When zinc-blende GeC (F-43m) is calculated with SevenNet-0 (machine-learned potential), the elastic Debye temperature is 587.2 K. We ran MACE-MPA-0 (machine-learned potential) on tetragonal Mn2FeCo5 (I4/mmm) and found that its elastic Debye temperature is 439.5 K. We ran DFT-PBEsol on monoclinic ordered PbS0.25Se0.25Te0.5 (C2/m) and found that its elastic Debye temperature is 198.2 K. When CsPbCl2F (Cmmm) is calculated with PET-MAD-S 1.6 (machine-learned potential), the elastic Debye temperature is 168.2 K. We ran DFT-PBEsol on rhombohedral SrPb2Al3Ge3H3 (R3) and found that its elastic Debye temperature is 201.2 K. When cubic ordered LiI0.75Cl0.25 (Pm-3m) is calculated with PET-OMAD-S (machine-learned potential), the elastic Debye temperature is 231.2 K. When cubic ordered Mo0.25W0.75O3 (Im-3m) is calculated with CHGNet 0.3.0 (machine-learned potential), the elastic Debye temperature is 534.4 K. We ran MACE-MPA-0 (machine-learned potential) on cubic ordered Ba0.5Sr0.5Zr0.5Ti0.5O3 (F-43m) and found that its elastic Debye temperature is 514.8 K. When HfScW2V2 (Imm2) is calculated with PET-MAD-S 1.6 (machine-learned potential), the elastic Debye temperature is 307.1 K. When tetragonal ordered Si0.5Ge0.5C (P-4m2) is calculated with MACE-MPA-0+D3(BJ) (machine-learned potential), the elastic Debye temperature is 786.0 K. We ran DFT-PBEsol on CaPbHfTiO6 (Pm) and found that its elastic Debye temperature is 360.6 K. When trigonal Mg3CdZn2O6 (P3m1) is calculated with MACE-MPA-0 (machine-learned potential), the elastic Debye temperature is 548.0 K. We ran MACE-MPA-0 (machine-learned potential) on monoclinic Pd3Pt2NiSi3 (Pm) and found that its elastic Debye temperature is 293.7 K. When trigonal Cs4TlIn3I8 (P-3m1) is calculated with PET-OMAD-S (machine-learned potential), the elastic Debye temperature is 88.99 K. We ran DFT-PBEsol on CsKGeF6 (P3m1) and found that its elastic Debye temperature is 194.5 K. We ran PET-OMat-S+D3(BJ) (machine-learned potential) on monoclinic ordered Ga0.5Al0.5BN2 (Cm) and found that its elastic Debye temperature is 994.2 K. We ran DFT-PBE on tetragonal YAgIn (I4mm) and found that its elastic Debye temperature is 220.3 K. When monoclinic ordered In1.5Al0.5O3 (Cm) is calculated with MACE-MPA-0 (machine-learned potential), the elastic Debye temperature is 388.9 K. When tetragonal Al4AsP3O16 (I-4) is calculated with MACE-MPA-0 (machine-learned potential), the elastic Debye temperature is 404.6 K. When rhombohedral ordered Li2S0.5Se0.5 (R-3m) is calculated with PBE+D4, the elastic Debye temperature is 466.1 K. When rhombohedral ordered Na0.5Li0.5Ta0.5Nb0.5O3 (R3) is calculated with SevenNet-0 (machine-learned potential), the elastic Debye temperature is 349.2 K. When rhombohedral Mg2Cu3Ag (R-3m) is calculated with EAM (force field), the elastic Debye temperature is 292.2 K. We ran DFT-PBE on cubic CsKAgGaF6 (F-43m) and found that its elastic Debye temperature is 190.9 K. We ran SevenNet-0 (machine-learned potential) on KRbHfCl6 (F-43m) and found that its elastic Debye temperature is 119.7 K.